Compound	Symmetry	System	Method	Remark	Result
one iron atom on free-standing graphene with a single carbon vacancy whose 3 rim atoms are replaced by nitrogen	-	where the atom settles on the sheet	r2SCAN+rVV10	-	QTAIM charge of Fe 1.11 e; nearest-neighbor Fe–N distance 1.86 Å
NiAl	Pm-3m	Fe on Al's site at the antiphase boundary on (110), with a shift of 1/2[1-11], after sliding sideways from the ideal structure	r2SCAN meta-GGA	-	Bader charge of Fe at the site nearest the fault plane 0.22 e; shortest interatomic distance from Fe at the site adjacent to the fault plane (closest site) 2.47 Å; net atomic charge of Fe from Bader analysis, far from the fault 0.39 e; nearest-neighbor distance of Fe far from the fault 2.474 Å; relaxation volume far from the fault -0.5 Å^3
AlRu	Pm-3m	substitutional Fe on the Al site at the [001](110) unstable stacking fault	r2SCAN meta-GGA	this method probably overstates the magnetism	Bader charge of Fe at the site nearest the fault plane 0.49 e; shortest interatomic distance from Fe at the site adjacent to the fault plane (closest site) 2.437 Å; net atomic charge of Fe from Bader analysis, far from the fault 0.53 e; nearest-neighbor distance of Fe far from the fault 2.552 Å
TiSi2	Fddd	vacancy-mediated migration of Fe, replacing titanium, with a titanium-site vacancy as its partner, axes labelled in order of increasing length a, b, c	r2SCAN meta-GGA	-	Bader charge of Fe in the lowest-energy configuration 0.04 e; magnetic moment of Fe in the lowest-energy state 1.67 μB; defect relaxation volume in the ground state -11.2 Å^3; closest Fe-Si contact in the lowest-energy structure 2.46 Å; closest Fe-Ti contact in the lowest-energy structure 3.18 Å
isolated Fe atom on defective free-standing ML 1H-MoS2 (one V_S, upper S sublayer)	-	adsorbed from below	r2SCAN+rVV10	-	QTAIM charge of Fe 0.78 e; Fe magnetic moment (Hirshfeld) 2.76 μB; net spin moment 2 μB; nearest-neighbor Fe–S distance 2.24 Å; nearest-neighbor Fe–Mo distance 2.82 Å
one Fe atom on free-standing monolayer GaS with one S vacancy in the upper face	-	where it lands from below	r2SCAN+rVV10	-	QTAIM charge of Fe 0.78 e; Fe magnetic moment (Hirshfeld) 2.97 μB; net spin moment 4 μB; nearest-neighbor Fe–S distance 2.23 Å; nearest-neighbor Fe–Ga distance 2.33 Å
AlAs	F-43m	Fe_Al at the (111) intrinsic stacking fault, q = 0	r2SCAN meta-GGA	-	Bader charge of Fe at the site nearest the fault plane 0.88 e; shortest interatomic distance from Fe at the site adjacent to the fault plane (closest site) 2.441 Å; net atomic charge of Fe from Bader analysis, far from the fault 0.88 e; nearest-neighbor distance of Fe far from the fault 2.441 Å; relaxation volume far from the fault -0.8 Å^3
one Fe atom on a free-standing octahedral (1T) PtSe2 monolayer missing one Se atom from its upper face	-	adsorbed from below	r2SCAN+rVV10	-	QTAIM charge of Fe 0.94 e; Fe magnetic moment (Hirshfeld) 3.25 μB; net spin moment 4 μB; nearest-neighbor Fe–Se distance 2.32 Å; nearest-neighbor Fe–Pt distance 2.46 Å
single Fe atom on free-standing ML 1H-MoSe2 with a pair of nearest-neighbour vacant Se columns	-	where the atom settles on the sheet	r2SCAN+rVV10	-	QTAIM charge of Fe 0.42 e; Fe magnetic moment (Hirshfeld) 2.73 μB; net spin moment 2 μB; nearest-neighbor Fe–Mo distance 2.42 Å; nearest-neighbor Fe–Se distance 2.46 Å
GaN	P63mc	Fe_Ga at the (0001) I2 stacking fault, q = 0	r2SCAN meta-GGA	-	Bader charge of Fe at the site nearest the fault plane 1.52 e; shortest interatomic distance from Fe at the site adjacent to the fault plane (closest site) 1.963 Å; net atomic charge of Fe from Bader analysis, far from the fault 1.54 e; nearest-neighbor distance of Fe far from the fault 1.966 Å; relaxation volume far from the fault 0.9 Å^3